formula, symmetry, case, theory, remark, result
"hydrogenated amorphous silicon nitride (a-SiN:H, 20 at.% H, Si44N62H26 supercell)", -, "reaction Si-N + NH3 → Si-NH2 + H-N of one molecule with one Si-N bond, 3-bond average, typical sites", PBE0-D3(BJ) on r²SCAN+rVV10 geometries, the same calculation in r2SCAN+rVV10 missed its lab check on reaction energies; the glass is a bond-switching model; at some sites the attacked bond doesn't fully break, "reaction energy (from the free gas and the empty glass, negative if favourable) 2.20 eV"
θ-Al2O3, -, "F-H pair (F_O–H_i), most stable configuration of each charge state", HSE, not checked against measurements, change in formation energy at a hydrostatic volume change of -1.5% (charge 0) 115 meV; change in formation energy at a hydrostatic volume change of +1.5% (charge 0) -111 meV; change in formation energy at -2% biaxial strain in the (001) plane (charge 0) 138 meV; change in formation energy at +2% biaxial strain in the (001) plane (charge 0) -119 meV; change in formation energy at -1% strain under uniaxial stress along [100] (charge 0) 46 meV; change in formation energy at +1% strain under uniaxial stress along [100] (charge 0) -40 meV
"methylated a-SiO2 representing SiOCH, with surface densities of 2.8 nm⁻² for Si-CH3 and 1.4 nm⁻² for OH", -, "reaction O-H* + Ru(EtCp)(NC4H4) → O-Ru(EtCp)* + pyrrole (Ru(EtCp)(NC4H4) = (ethylcyclopentadienyl)(pyrrolyl)ruthenium), at a gas pressure of 10 Pa, in a 1.45 nm² simulation cell", transition-state theory on rev-vdW-DF2//r²SCAN+rVV10, this method missed its lab check on sticking probabilities; one patch of a glass that a learned potential made; the slab may have a lower form, "log10 of the net rate per site in s⁻¹, ignoring competing reactions (150 °C) -8.6; log10 of the net rate per site in s⁻¹, ignoring competing reactions (250 °C) -6.3; log10 of the net rate per site in s⁻¹, ignoring competing reactions (350 °C) -4.9; log10 of the net rate per site in s⁻¹, ignoring competing reactions (450 °C) -4.0"
beta-Si3N4, -, "Ge-vacancy pair (Ge_Si–v_Si), charge -1, spin 1/2, about C1 symmetry, nucleus: N with 1 N at 1.48 Å, 1 Si at 1.76 Å and 1 Ge at 1.80 Å, part of the defect, 4.04 Å from the atom with the most spin", r²SCAN on HSE06 geometries, "the sign means little, as η is near 1", quadrupole coupling eQVzz/h of ¹⁴N -6.90 MHz
Al-Zr compound Al3Zr, I4/mmm, "off-stoichiometric, +0.2 at.% Zr, Strukturbericht D0_23", r²SCAN + transition-state theory with r²SCAN vibrations, this method missed its lab check on diffusion in compounds; may not be converged with the cell's size; a lower path may exist, Arrhenius activation energy at 300 °C of the net-transport (not tracer) diffusivity of whole formula units (along c) 3.46 eV; log10 of the net-transport (not tracer) diffusivity of whole formula units in cm²/s at 100 °C (along c) -49.3; log10 of the net-transport (not tracer) diffusivity of whole formula units in cm²/s at 300 °C (along c) -33.0; log10 of the net-transport (not tracer) diffusivity of whole formula units in cm²/s at 400 °C (along c) -28.5; prefactor of the net-transport (not tracer) diffusivity of whole formula units (along c) 0.003 cm²/s; activation volume of the net-transport (not tracer) diffusivity of whole formula units (along c) 1.01 atomic volumes
a free-standing (111) film of 3 cation layers cut from monoclinic (P21/c) HfO2, -, with 4 H2O taken up on each face per 49 Å² cell, r²SCAN+rVV10, not checked against measurements; sensitive to the arrangement of H, "magnitude of the difference between its faces' vacuum levels 0.00 eV; change in ionisation energy from the bare film (from the bulk band edge, mean of both faces) -1.09 eV"
a-InGaZnO4 (cooling rate 270 K/ps), -, "O atom (bonded to 2 In and 1 Ga; to 2 In and 2 Ga without the defect; 3.14 Å from the defect) at an O vacancy holding two H (charge 0; as two H on metals; the missing O was bonded to 1 In, 1 Ga and 2 Zn; nearest metals Ga at 1.9 Å, Zn at 2.1 Å, Zn at 3.1 Å, In at 3.3 Å and In at 3.4 Å)", r²SCAN, such values missed their lab check; a learned potential made the glass; includes a lasting rearrangement of the glass, quadrupole coupling C_Q of ¹⁷O 4.65 MHz; field-gradient asymmetry η 0.44
a-In–Ga–Zn–O with cation ratio In:Ga:Zn = 2:1:1, -, "O atom (bonded to 1 In, 1 Ga and 1 Zn; to 2 In, 1 Ga and 1 Zn without the defect; 3.46 Å from the defect) at an O vacancy (charge +2; the missing O was bonded to 3 In and 1 Zn; nearest metals In at 2.4 Å, Zn at 2.5 Å, In at 2.6 Å, In at 2.6 Å and In at 3.4 Å)", HSE06 on r²SCAN geometries, such values missed their lab check; a learned potential made the glass, quadrupole coupling C_Q of ¹⁷O 5.15 MHz
gas-phase dissociative attachment (e + Co(PF3)3 → PF3 + Co(PF3)2⁻), -, -, B2GP-PLYP-D3(BJ)//ωB97X-D3(BJ), not checked against measurements; the double hybrid and the other functionals disagree; spin-contaminated; a ground state's spin is unsure, thermochemical threshold energy at 0 K 1.10 eV
isolated Au adatom on an unsupported 1T-ZrSe2 monolayer, -, -, HSE, a charge is only barely stable, most stable charge with Fermi level in mid gap 1 e; highest stable charge 1 e; lowest stable charge -1 e
BBr3 adsorbed on Mo(110), -, -, rev-vdW-DF2, "some starts fell apart, so it may be short-lived", shortest bond from adsorbate Br to surface Mo 2.74 Å; longest Br-B bond length within the adsorbate 1.94 Å
TiO2 in the rutile structure with Si occupying 1 of the Ti sites in 8 formula units, -, "P1 phase, epitaxially strained in the (110) plane to match RuO2", GGA-PBEsol, not checked against measurements; for one orientation of the dopants, calculated band gap 1.84 eV